rhombohedral FeAl(BO₃)₂ (R3̄), temperature: 300, grain: 20, mass of: Al, mass: 55.9 by Boltzmann equation in r2SCAN+U, with Al's mass set to 55.9 (remark: without scattering by spins) -> lattice thermal conductivity along b at 300 K by the Boltzmann equation in r2SCAN+U, with one element's mass changed 20.50 W/(m K), lattice thermal conductivity along c at 300 K by the Boltzmann equation in r2SCAN+U, with one element's mass changed 17.56 W/(m K), mean lattice thermal conductivity in grains of 20 nm at 300 K by the Boltzmann equation in r2SCAN+U, with one element's mass changed 7.47 W/(m K)
orthorhombic Fe₂Ga₂As₂O₉ (Pbam), temperature: 300, mass of: Ga, mass: 27.0 by Boltzmann equation in r2SCAN+U, with Ga's mass set to 27 (remark: without scattering by spins) -> lattice thermal conductivity along b at 300 K by the Boltzmann equation in r2SCAN+U, with one element's mass changed 6.75 W/(m K), lattice thermal conductivity along c at 300 K by the Boltzmann equation in r2SCAN+U, with one element's mass changed 8.88 W/(m K)